Simulation summary

N12 run on Rb3NiH6 (Fm-3m) finished: incompressibility = 20 GPa